First-principles data

1. SnBa2Te2F2 (P-4m2): HSE06 calculated least direct gap 1.79 eV, calculated band gap with spin-orbit coupling 1.28 eV, calculated least direct gap with spin-orbit coupling 1.73 eV
2. Y2MgZrO6 (P21/c): HSE06 calculated least direct gap 6.38 eV, calculated band gap with spin-orbit coupling 6.11 eV
3. Tl5KBr6 (C2/m): HSE06 calculated least direct gap 3.20 eV, calculated band gap with spin-orbit coupling 2.93 eV, calculated least direct gap with spin-orbit coupling 2.94 eV
4. AuAsSe4 (P-1): r2SCAN+rVV10 calculated least direct gap 1.18 eV, calculated band gap with spin-orbit coupling 1.01 eV